Computed values

Formula; Symmetry; System; experiment; Theory; Result
Hf2TiSiO8; I-4m2; Sb substituting for Ti, 1 in 4; -; r2SCAN meta-GGA; "lattice parameter a 6.683 Å; unit-cell edge length c 6.246 Å; ⟨d⟩ from the doped site to its 4 NNs 1.945 Å; per-atom volume change ΔV/V0 1.416 %"
Fe3Pt2Ni3; #99; Cu(Fe) center (next to 6 Fe, 2 Ni and 4 Pt), 1 in 12; -; GGA-PBEsol; "lattice parameter a 3.626 Å; unit-cell edge length c 7.338 Å; ⟨d⟩ from the doped site to its 12 NNs 2.595 Å; per-atom volume change ΔV/V0 0.018 %"
YRu2Ga2C; P4/mmm; Ag substituting for Ru, 1 in 8; -; r2SCAN meta-GGA; "lattice parameter a 4.115 Å; unit-cell edge length c 5.489 Å; ⟨d⟩ from the doped site to its 2 NNs 2.156 Å; per-atom volume change ΔV/V0 1.724 %"
CaScHf2N4; #74; -; -; r2SCAN meta-GGA; "lattice parameter a 6.464 Å; cell length b 6.540 Å; unit-cell edge length c 9.193 Å"
HfGe2SiO8; #12; -; -; HSE06 hybrid DFT; "lattice parameter a 8.772 Å; cell length b 5.884 Å; unit-cell edge length c 4.476 Å"
SnSi5; P1; -; -; r2SCAN meta-GGA; "lattice parameter a 3.978 Å; cell length b 7.974 Å; unit-cell edge length c 8.905 Å"
1T-TaS2; #164; Na(Ta) center, 11.1% Na; -; r²SCAN+rVV10; "lattice parameter a 3.443 Å; unit-cell edge length c 5.873 Å; ⟨d⟩ from the doped site to its 6 NNs 2.626 Å; per-atom volume change ΔV/V0 3.252 %"
MgBi2O6; P42/mnm; Ta substituting for Bi, 1 in 8; -; r2SCAN meta-GGA; "lattice parameter a 4.831 Å; unit-cell edge length c 9.683 Å; ⟨d⟩ from the doped site to its 6 NNs 2.000 Å; per-atom volume change ΔV/V0 -1.286 %"
Ag3Ga2AlSe6; #82; Ge(Ga) center (site 2 of 3), 1 in 4; -; r2SCAN meta-GGA; "lattice parameter a 6.019 Å; unit-cell edge length c 33.35 Å; ⟨d⟩ from the doped site to its 4 NNs 2.540 Å; per-atom volume change ΔV/V0 1.557 %"
Mg5Ag4Cu; #123; -; -; r2SCAN meta-GGA; "lattice parameter a 3.255 Å; unit-cell edge length c 16.46 Å; crystal density 5.869 g/cm3; average nearest-neighbour interatomic distance 2.818 Å; smallest interatomic separation 2.750 Å"
D022 VAl3; I4/mmm; Y substituting for V, 1 in 9; -; r2SCAN meta-GGA; "lattice parameter a 3.782 Å; unit-cell edge length c 8.374 Å; ⟨d⟩ from the doped site to its 12 NNs 2.858 Å; per-atom volume change ΔV/V0 3.684 %"
SbTeBr; #12; -; -; r²SCAN+D3(BJ); "lattice parameter a 15.02 Å; cell length b 4.181 Å; unit-cell edge length c 7.198 Å"
Sr2ScBiO6; #14; Ti(Sc) center, 1 in 4; -; r2SCAN meta-GGA; "lattice parameter a 5.783 Å; cell length b 5.823 Å; unit-cell edge length c 10.02 Å; ⟨d⟩ from the doped site to its 6 NNs 1.989 Å; per-atom volume change ΔV/V0 -0.067 %"
MgPt3; Pm-3m; -; a = 3.906 Å (Cu3Au type); r2SCAN meta-GGA; "lattice parameter a 3.928 Å; crystal density 16.70 g/cm3; average nearest-neighbour interatomic distance 2.778 Å; mean bond length at the Mg site for 12-fold coordination 2.778 Å"
TiNbCAs; #187; -; -; r2SCAN meta-GGA; "lattice parameter a 3.275 Å; unit-cell edge length c 11.86 Å"
CuSO3; #12; N(O) center (2-fold site), 1 in 18; -; r²SCAN+D3(BJ); "lattice parameter a 6.466 Å; cell length b 6.953 Å; unit-cell edge length c 6.641 Å; avg. dopant–NN distance 1.509 Å; per-atom volume change ΔV/V0 -0.021 %"
CaNiIn2; -; (001) film, about 8 Å thick; -; GGA-PBEsol; "lattice parameter a 4.275 Å; cell length b 10.34 Å; average nearest-neighbour interatomic distance 2.660 Å; thickness excluding van der Waals radii 6.547 Å"
SnGe3Si2N8; #166; Sb(Si) center, 1 in 4; -; r2SCAN meta-GGA; "lattice parameter a 5.860 Å; unit-cell edge length c 14.70 Å; ⟨d⟩ from the doped site to its 4 NNs 2.077 Å; per-atom volume change ΔV/V0 5.513 %"
Ca5Bi3; #193; Ge(Bi) center, 1 in 12; -; r2SCAN meta-GGA; "lattice parameter a 9.194 Å; unit-cell edge length c 7.063 Å; ⟨d⟩ from the doped site to its 11 NNs 3.425 Å; per-atom volume change ΔV/V0 -1.062 %"
Ca5Au4In; #123; Zn(Au) center (site 2 of 2), 1 in 16; -; r2SCAN meta-GGA; "lattice parameter a 3.617 Å; unit-cell edge length c 18.68 Å; ⟨d⟩ from the doped site to its 8 NNs 3.149 Å; per-atom volume change ΔV/V0 0.133 %"
FeCo2Ge2; #51; -; -; r2SCAN meta-GGA; "lattice parameter a 4.974 Å; cell length b 3.794 Å; unit-cell edge length c 6.716 Å"
Al6C3N2; #166; Se(N) center, 1 in 8; -; r2SCAN meta-GGA; "lattice parameter a 3.297 Å; unit-cell edge length c 40.68 Å; ⟨d⟩ from the doped site to its 4 NNs 2.318 Å; per-atom volume change ΔV/V0 3.554 %"
Mg4La5Ag; P4/mmm; In substituting for Ag, 1 in 4; -; r2SCAN meta-GGA; "lattice parameter a 3.978 Å; unit-cell edge length c 19.55 Å; ⟨d⟩ from the doped site to its 8 NNs 3.394 Å; per-atom volume change ΔV/V0 0.786 %"
ScZnGe; P63/mmc; As substituting for Ge, 1 in 12; -; r2SCAN meta-GGA; "lattice parameter a 4.096 Å; unit-cell edge length c 14.63 Å; ⟨d⟩ from the doped site to its 3 NNs 2.479 Å; per-atom volume change ΔV/V0 0.146 %"